DFT results

Mn4Fe2PtNi3 (space group P4mm) / r2SCAN (remark: doubtful: it relaxed to a cell whose proportions differ from the given one's by over 8%) / electronic density of states near the Fermi level (within about 0.2 eV) 0.619 states/eV per atom / degree of spin polarisation around E_F -55.12 % / maximum local spin moment 3.721 Bohr magnetons
Cr₂Mn (space group C2/m), +3% isotropic strain within the (010) plane / r2SCAN / electronic density of states near the Fermi level (within about 0.2 eV) 1.207 states/eV per atom / total energy per atom referenced to zero strain 33.72 meV atom⁻¹ / avg. in-plane stress (+ = tension) 15.42 GPa
Cd₃Hg₂Se₃Te₂ (space group R3m), P = 4 GPa / r2SCAN / electronic density of states near the Fermi level (within about 0.2 eV) 0.356 states/eV per atom
Rb₂KAs (space group P6₃/mmc), -0.5% isotropic strain within the (0001) plane / WC / electronic density of states near the Fermi level (within about 0.2 eV) 0.564 states/eV per atom
CaLaNi₂Si₄ (space group Amm2) / optB88-vdW / electronic density of states near the Fermi level (within about 0.2 eV) 0.431 states/eV per atom
NbAg3 (space group P4/nmm), -0.5% uniaxial strain along [001] / PBEsol / electronic density of states near the Fermi level (within about 0.2 eV) 0.441 states/eV per atom / total energy per atom referenced to zero strain 0.163 meV atom⁻¹ / stress along the uniaxial loading direction (positive for tension) -0.565 GPa
DyCsSe₂ (space group R-3m) / AM05+U (remark: doubtful: the run may have ended in a false, metastable or unconverged electronic or spin state) / electronic density of states near the Fermi level (within about 0.2 eV) 1.288 states/eV per atom / average band velocity magnitude at E_F 0.706 10⁵ m/s / degree of spin polarisation around E_F -82.26 % / maximum local spin moment 4.741 Bohr magnetons
α-titanium, +1% isotropic strain within the (11-20) plane / HSE06 / electronic density of states near the Fermi level (within about 0.2 eV) 0.526 states/eV per atom / average band velocity magnitude at E_F 4.701 10⁵ m/s